{"compound": "LiZnP", "space_group": "F-43m", "method": "HSE06", "computed band gap [eV]": 1.89, "experiment": "band gap = 2.04 eV (direct)"}
{"compound": "CuZnGeSi2As5", "space_group": "P1, No. 1", "method": "a calculation of effective masses (r²SCAN on HSE06's structure, without spin-orbit coupling)", "mean hole mass [mₑ]": 0.26, "density-of-states mass of the electrons [mₑ]": 0.69, "electron mass in the lightest direction [mₑ]": 0.14, "electron mass in the heaviest direction [mₑ]": 0.37, "electrons' distance to the next band at their edge [eV]": 1.08, "density-of-states mass of the holes [mₑ]": 0.43}
{"compound": "BaAl4O7", "space_group": "Pnma, No. 62", "method": "r²SCAN+rVV10", "density [g/cm³]": 3.76, "energy above competing phases [meV/atom]": 52, "cohesive energy [eV/atom]": 6.42}
{"compound": "CsInSnTe4", "space_group": "I-4, No. 82", "method": "r2SCAN", "electronic permittivity": 5.87, "lowest optical vibration [cm⁻¹]": -23, "highest vibration at Γ, with the longitudinal shift [cm⁻¹]": 206}
{"compound": "CuHg4", "space_group": "Im-3m, No. 229", "method": "PBEsol with the coupling to phonons", "Sommerfeld coefficient γ [mJ/(mol K²)]": 8.39}
{"compound": "K2HgI4", "space_group": "P-4m2, No. 115", "method": "r²SCAN with spin-orbit coupling", "share of the conduction edge's spins on one axis in r2SCAN [%]": 50, "spin splitting at the conduction edge in r2SCAN [meV]": 19, "spin splitting at the valence edge in r2SCAN [meV]": 0.000, "linear coefficient of the conduction edge's spin splitting in r2SCAN [eV Å]": 0.44, "linear coefficient of the valence edge's spin splitting in r2SCAN [eV Å]": 0.02}
{"compound": "LiMnSe2", "space_group": "P3m1, No. 156", "method": "r²SCAN, from the Fermi surface", "mean plasma frequency [eV]": 2.47}
{"compound": "LuRhAl5", "space_group": "P4/mmm, No. 123", "method": "PBE", "energy of formation [eV per atom]": -0.60}
{"compound": "ThHg2", "space_group": "P6/mmm, No. 191", "method": "r2SCAN", "density [g/cm³]": 13.97, "energy above competing phases [meV/atom]": 28, "cohesive energy [eV/atom]": 2.62, "states at Fermi level [per eV per atom]": 0.64}
{"compound": "PdAgH2", "space_group": "R-3m, No. 166", "method": "PBEsol", "volume [Å³ per atom]": 9.8}
{"compound": "Ca3PbSe4", "space_group": "I4/mmm", "method": "r²SCAN+rVV10", "density-of-states mass of the electrons [mₑ]": 0.46, "electron mass in the lightest direction [mₑ]": 0.15, "electron mass in the heaviest direction [mₑ]": 1.39, "electrons' distance to the next band at their edge [eV]": 0.32, "density-of-states mass of the holes [mₑ]": 0.98, "hole mass in the lightest direction [mₑ]": 0.14}
{"compound": "NbOIBr", "space_group": "C2", "method": "HSE06", "computed band gap [eV]": 1.63}